DFT results

[r2SCAN+rVV10] La2PbAt2 (space group #164): ΔE(VB1–VB2) = 0.00 eV
[r2SCAN] Sc2AgAl3 (space group #69): bulk modulus B0 = 90 GPa